Crystal & Space group & Case & Functional & Remark & Result \\
\hline
Fe8V7O24 & R3 & - & r2SCAN+U & - & max. atomic moment 3.88 Bohr magnetons; magnetisation μ_0M 0.84 T; energy advantage of parallel spin alignment over the best alternative arrangement -122 meV per magnetic atom \\
rhombohedral Mn3RuSi4 & R3 & - & r²SCAN & - & incompressibility 189 GPa \\
monoclinic Sr2SnWO6 & P21 & - & r2SCAN+rVV10 & - & volume per atom 15.2 Å^3/atom \\
orthorhombic NbMn5Ru4 & Amm2 & non-spin-polarized & r²SCAN & - & enthalpy of formation 0.36 eV per atom \\
trigonal Na3Sc2TiSe6 & P-3m1 & - & r²SCAN & the magnetic order is undecided & max. atomic moment 0.87 Bohr magnetons; magnetisation μ_0M 0.04 T; magnitude of the spin polarization at the Fermi level 100 %; energy advantage of parallel spin alignment over the best alternative arrangement 0.0 meV per magnetic atom \\
triclinic PtInSi2 & P-1 & - & r²SCAN & - & calculated bandgap 0.00 eV \\
CuBS2 & Pna21 & (010) surface & r²SCAN & - & surface energy per unit area 0.34 J/m^2 \\
triclinic Sb2SiSe5 & P-1 & - & r2SCAN+rVV10 & - & crystal density 4.98 g/cm3; formation energy with respect to competing phases 5 meV atom⁻¹; cohesive energy of the solid 3.35 eV per atom \\
orthorhombic Na3CdBiO & Cmcm & (041)-oriented surface & r2SCAN+rVV10 & - & surface energy per unit area 0.52 J/m^2 \\
triclinic Ga2AlSbTe6 & P1 & non-spin-polarized & r2SCAN+rVV10 & - & enthalpy of formation -0.33 eV per atom \\
KNaRuO4 & Pnna & - & HSE06 & - & calculated bandgap 2.45 eV \\
trigonal Sb3Te2S & P-3m1 & (0001)-oriented surface & r2SCAN+rVV10 & - & surface energy per unit area 0.16 J/m^2 \\